Calculated properties

PBEsol on HSE06 geometries predicts that a W atom occupying a Hf lattice site neighboring a Sr atom occupying a Hf lattice site in m-HfO₂ (charge -2, spin 1, about C1 symmetry, nucleus: Hf with 7 O at 2.06 to 2.26 Å, 3.4 Å from the atom with the most spin) (remark: hardly checked against measurements for such a metal; the isotropic part lacks core polarization) has an isotropic ¹⁷⁷Hf hyperfine coupling a of 8.19 MHz and an axial ¹⁷⁷Hf hyperfine coupling b (A∥ = a + 2b) of -0.23 MHz.